Computed values

At the DFT-HSE06 level, the NH-decorated oxygen vacancy close to the a-SiO2/a-InGaZnO4 interface in model 2 (3.2 Å into the amorphous InGaZnO4 from interface 1) (remark: one site in one model; a metastable level; the glass itself may hold the carrier; the passivant doesn't stay bonded at the defect; includes a wider rearrangement of the stack; this method missed its lab check) shows a defect level (+1/0) above EV of a-InGaZnO4 of 0.85 eV. According to HISS, oxygen vacancy (V_O) close to the interface between amorphous Al2O3 and amorphous InGaZnO4 (0.7 Å into the amorphous InGaZnO4 from interface 2, at a site bonded to 1 Al + 1 Ga + 1 In) (remark: one site in one model; one charge is only metastable; the glass itself may hold the carrier; not converged with the cell's size; a lower structure may be missing; the same calculation in HSE06 missed its lab check) has a defect level (+2/0) above EV of a-InGaZnO4 of 3.62 eV.